At the r2SCAN+rVV10 level, the (11-1) surface of C2H4O6P2Sn2 (space group P21/c) (ending in Sn (out of SnC) over O, O, half a plane of O, P, HO, Sn, H, H2PO2, C (out of SnC) and C, from the bulk band edges) shows an ionisation energy of 6.47 eV.